When tetragonal Ga2Ir2La (space group I4/mmm) is calculated with AM05+U, the D(E) averaged from about 0.2 eV below to about 0.2 eV above EF is 0.460 states/eV per atom.
When CrB-type BTa (biaxially strained by +0.8% in the (001) plane) is calculated with HSEsol, the D(E) averaged from about 0.2 eV below to about 0.2 eV above EF is 0.189 states/eV per atom, the average band velocity magnitude at EF is 7.323 10⁵ m/s, the E_strained − E_unstrained is 2.869 meV/atom and the average in-plane normal stress (+ tensile, − compressive) is 5.154 GPa.